Computed values

formula	space group	lab value	theory	remark	result
Ca₂F₆Mn	P4₂/mnm, No. 136	-	r2SCAN+U	-	pressure derivative of the band gap -27.0 meV/GPa; calculated derivative of the band gap with respect to ln V 2.10 eV; volume dependence of the magnetic moment, ∂ln m/∂ln V 0.00; inverse volume compressibility 77.7 GPa
BaGeAs2	I-42d	-	r2SCAN+rVV10	-	pressure derivative of the band gap -47.1 meV/GPa; calculated derivative of the band gap with respect to ln V 1.98 eV; calculated V(∂E_g^dir/∂V) 5.16 eV; inverse volume compressibility 42.1 GPa
RbS₂Sc	R3̄m, No. 166	-	DFT (r2SCAN)	-	pressure derivative of the band gap -33.5 meV/GPa; calculated derivative of the band gap with respect to ln V 1.75 eV; calculated V(∂E_g^dir/∂V) -0.57 eV; inverse volume compressibility 52.2 GPa
CaMg2AsN	P4/mmm	-	DFT (r2SCAN)	-	pressure derivative of the band gap 43.6 meV/GPa; calculated derivative of the band gap with respect to ln V -3.58 eV; calculated V(∂E_g^dir/∂V) -3.58 eV; inverse volume compressibility 82.2 GPa
AlF₅Fe	Immm, No. 71	-	r2SCAN+U	-	pressure derivative of the band gap -6.3 meV/GPa; calculated derivative of the band gap with respect to ln V 0.69 eV; calculated V(∂E_g^dir/∂V) 0.62 eV; volume dependence of the magnetic moment, ∂ln m/∂ln V 0.02; inverse volume compressibility 109 GPa
As₄Sn₂Sr₃	C2/c, No. 15	-	r2SCAN+rVV10	-	pressure derivative of the band gap -64.8 meV/GPa; calculated derivative of the band gap with respect to ln V 2.76 eV; calculated V(∂E_g^dir/∂V) 2.76 eV; inverse volume compressibility 42.6 GPa
BCBF (BaCa(BO₃)F)	Cm, No. 8	-	DFT (r2SCAN)	-	pressure derivative of the band gap 48.8 meV/GPa; calculated derivative of the band gap with respect to ln V -3.79 eV; calculated V(∂E_g^dir/∂V) -4.15 eV; inverse volume compressibility 77.7 GPa
Ba4Nd2Cu2O9	P-4n2	-	DFT (r2SCAN)	4f levels left out; 4f moments left out	pressure derivative of the band gap 4.6 meV/GPa; calculated derivative of the band gap with respect to ln V -0.43 eV; calculated V(∂E_g^dir/∂V) -0.44 eV; volume dependence of the magnetic moment, ∂ln m/∂ln V -0.23; inverse volume compressibility 93.4 GPa
AgZn2AlSe4	I-42m	-	DFT (r2SCAN)	-	pressure derivative of the band gap 61.8 meV/GPa; calculated derivative of the band gap with respect to ln V -3.88 eV; calculated V(∂E_g^dir/∂V) -3.88 eV; inverse volume compressibility 62.8 GPa
CaCl₂H₆N₂	Imma, No. 74	-	r2SCAN+rVV10	-	pressure derivative of the band gap 106 meV/GPa; calculated derivative of the band gap with respect to ln V -2.12 eV; calculated V(∂E_g^dir/∂V) -2.12 eV; inverse volume compressibility 20.1 GPa
Cl₇Nb₃O₅Rb₂	C2/c, No. 15	-	DFT (r2SCAN)	-	pressure derivative of the band gap 30.2 meV/GPa; calculated derivative of the band gap with respect to ln V -0.85 eV; calculated V(∂E_g^dir/∂V) -0.85 eV; inverse volume compressibility 28.2 GPa
Cu2HfTe3	C2/m	-	DFT (r2SCAN)	-	pressure derivative of the band gap -60.5 meV/GPa; calculated derivative of the band gap with respect to ln V 2.70 eV; calculated V(∂E_g^dir/∂V) 2.28 eV; inverse volume compressibility 44.7 GPa
FO₄VZr	C2/m, No. 12	-	DFT (r2SCAN)	-	pressure derivative of the band gap 12.9 meV/GPa; calculated derivative of the band gap with respect to ln V -1.64 eV; calculated V(∂E_g^dir/∂V) -2.08 eV; inverse volume compressibility 127 GPa
magnesium orthosilicate (Mg₂SiO₄)	P3̄m1, No. 164	Mg2SiO4 (olivine, Pnma): bulk modulus = 130 GPa (Voigt-Reuss-Hill average)	DFT (r2SCAN)	-	pressure derivative of the band gap 58.5 meV/GPa; calculated derivative of the band gap with respect to ln V -7.11 eV; calculated V(∂E_g^dir/∂V) -7.11 eV; inverse volume compressibility 122 GPa
C12H12N4NiO4	Fddd	-	r2SCAN+rVV10	-	pressure derivative of the band gap -172 meV/GPa; calculated derivative of the band gap with respect to ln V 4.04 eV; calculated V(∂E_g^dir/∂V) 3.92 eV; volume dependence of the magnetic moment, ∂ln m/∂ln V -0.03; inverse volume compressibility 23.4 GPa
tribarium silicate (Ba₃SiO₅)	I4/mcm, No. 140	-	DFT (r2SCAN)	-	pressure derivative of the band gap -25.4 meV/GPa; calculated derivative of the band gap with respect to ln V 2.11 eV; calculated V(∂E_g^dir/∂V) 2.09 eV; inverse volume compressibility 83.1 GPa
BaPtS6	P-1	-	r2SCAN+rVV10	-	pressure derivative of the band gap -23.9 meV/GPa; calculated derivative of the band gap with respect to ln V 0.50 eV; calculated V(∂E_g^dir/∂V) -0.49 eV; inverse volume compressibility 21.1 GPa
AgBSe2	P-1	-	r2SCAN+rVV10	-	pressure derivative of the band gap -179 meV/GPa; calculated derivative of the band gap with respect to ln V 2.86 eV; calculated V(∂E_g^dir/∂V) 2.86 eV; inverse volume compressibility 16.0 GPa
Ba₇O₂₁Ta₄Ti₂	R3̄m, No. 166	-	DFT (r2SCAN)	-	pressure derivative of the band gap -26.5 meV/GPa; calculated derivative of the band gap with respect to ln V 3.40 eV; inverse volume compressibility 128 GPa
Ba₅Hf₄S₁₃	I4/mmm, No. 139	-	r2SCAN+rVV10	-	pressure derivative of the band gap -33.1 meV/GPa; calculated derivative of the band gap with respect to ln V 2.46 eV; calculated V(∂E_g^dir/∂V) 3.20 eV; inverse volume compressibility 74.5 GPa
As₂Ba₂Ge	P2₁/c, No. 14	-	r2SCAN+rVV10	-	pressure derivative of the band gap -4.7 meV/GPa; calculated derivative of the band gap with respect to ln V 0.18 eV; calculated V(∂E_g^dir/∂V) 0.29 eV; inverse volume compressibility 38.9 GPa
AlH3	R-3c	bulk modulus = 47.9 GPa (298 K, DAC XRD compression)	DFT (r2SCAN)	-	pressure derivative of the band gap 219 meV/GPa; calculated derivative of the band gap with respect to ln V -7.58 eV; calculated V(∂E_g^dir/∂V) -6.89 eV; inverse volume compressibility 34.6 GPa
BaO₆PtRh	P312, No. 149	-	DFT (r2SCAN)	-	pressure derivative of the band gap -1.7 meV/GPa; calculated derivative of the band gap with respect to ln V 0.16 eV; calculated V(∂E_g^dir/∂V) -0.20 eV; volume dependence of the magnetic moment, ∂ln m/∂ln V 0.18; inverse volume compressibility 93.7 GPa
Cu3NiO(PO4)2	P21/c	-	r2SCAN+U	-	pressure derivative of the band gap 0.7 meV/GPa; calculated derivative of the band gap with respect to ln V -0.09 eV; calculated V(∂E_g^dir/∂V) 0.02 eV; volume dependence of the magnetic moment, ∂ln m/∂ln V 0.05; inverse volume compressibility 123 GPa